Crystal & Space group & System & Functional & Remark & Result \\
\hline
rhombohedral AgRuF$_{6}$ & R$\bar{3}$, no. 148 & - & PBEsol & doubtful & directional harmonic mean hole mass ⟨1/m$_{h}$*⟩⁻¹ 3.416 m_e \\
C30H36Br2N2O4 & P-1 & - & TM & doubtful & directional harmonic mean hole mass ⟨1/m$_{h}$*⟩⁻¹ 3.742 m_e \\
pyrochlore-type Sc$_{2}$Si$_{2}$O$_{7}$ & - & +4.5% shear, axes [001] and [110] & PBEsol & doubtful & directional harmonic mean hole mass ⟨1/m$_{h}$*⟩⁻¹ 1.368 m_e \\
rhombohedral HgPtF6 & R-3, rhombohedral & - & AM05 & doubtful & directional harmonic mean hole mass ⟨1/m$_{h}$*⟩⁻¹ 3.250 m_e \\
TiSnPtS6 & R3 & +2% biaxial strain in the (0001) plane, other dimensions held & r2SCAN+D3(BJ) & - & directional harmonic mean hole mass ⟨1/m$_{h}$*⟩⁻¹ 1.022 m_e; strain energy 7.917 meV/atom; mean in-plane stress σ$_{∥}$ (positive = tensile) 3.114 GPa \\
orthorhombic Pb$_{3}$O$_{4}$ & Pbam, no. 55 & 3 GPa & r2SCAN & - & directional harmonic mean hole mass ⟨1/m$_{h}$*⟩⁻¹ 0.406 m_e \\
monoclinic Sn$_{2}$Pb$_{2}$S$_{3}$Te & Cm, no. 8 & - & r2SCAN & doubtful & directional harmonic mean hole mass ⟨1/m$_{h}$*⟩⁻¹ 0.140 m_e \\
triclinic C$_{3}$H$_{5}$N$_{9}$ & P$\bar{1}$, no. 2 & -1.5% (001) biaxial strain & rVV10 & doubtful & directional harmonic mean hole mass ⟨1/m$_{h}$*⟩⁻¹ 5.438 m_e \\
rhombohedral ScAg$_{2}$NaCl$_{6}$ & R3, no. 146 & - & LDA & - & directional harmonic mean hole mass ⟨1/m$_{h}$*⟩⁻¹ 2.243 m_e \\
GeSb4S7 & P-3m1 & +1.5% biaxial strain in the (0001) plane & EV93 & - & directional harmonic mean hole mass ⟨1/m$_{h}$*⟩⁻¹ 0.469 m_e \\
2H-AlP & - & -1.5% (0001) biaxial strain & LDA & - & directional harmonic mean hole mass ⟨1/m$_{h}$*⟩⁻¹ 0.438 m_e; strain energy 5.891 meV/atom; mean in-plane stress σ$_{∥}$ (positive = tensile) -3.092 GPa \\
Si2H7N3O2 & P-1 & - & LDA & doubtful & directional harmonic mean hole mass ⟨1/m$_{h}$*⟩⁻¹ 7.439 m_e \\